DFT results

compound & space group & case & functional & surface formation energy of the most stable termination of the (110) facet at the upper limit of the selenium chemical potential [J m⁻²] \\
\hline
PdSe & P42/m & face: (1 1 0), rich: Se & r²SCAN+rVV10 & 0.64 \\